Simulation summary

* α-quartz SiO2 (space group P3221), S on O's site next to a vacancy of O, net spin 1 μB at charge -1 and 0 μB at charge -2, in a metastable form at charge -2: HISS (remark: the same atoms are lower as another defect; this method missed its lab check) transition level above valence band (-1/-2) 8.86 eV, transition level below conduction band (-1/-2) 0.11 eV
* ZrCl4 on an initially clean (10-10) surface of GaN, molecular adsorbate, areal density 1.01 nm⁻²: r²SCAN+rVV10 (remark: not checked against measurements) adsorption energy (negative if bound) -4.14 eV
* a-Si3N4 surface bearing 4.3 NH2 groups and 4.3 NH groups per nm², SiCl4 adsorbed, lateral cell area: 1.16 nm²: r²SCAN+rVV10 (remark: includes a surface proton's move; one patch of a glass that a learned potential made; the slab has a lower form) shortest distance from the molecule's Si to the surface's N 1.69 Å, shortest distance from the molecule's Cl to the surface's H 2.23 Å, elongation of the molecule's most stretched Si-Cl bond on adsorption 17 %, net Bader charge of the adsorbed molecule -0.09 e
* a-InGaZnO4 (low density, 4.75 g/cc), In atom (bonded to 4 O; to 5 O without the defect; 2.37 Å from the defect) at an O vacancy holding two H (charge +2; as one H on metal and a hydroxyl; the missing O was bonded to 2 In and 1 Ga; nearest metals Ga at 1.7 Å, In at 2.0 Å, In at 2.4 Å, Ga at 3.3 Å and Zn at 3.8 Å): r2SCAN (remark: such values missed their lab check, which had only other elements; a learned potential made the glass) quadrupole coupling C_Q of ¹¹⁵In -418 MHz, field-gradient asymmetry η 0.81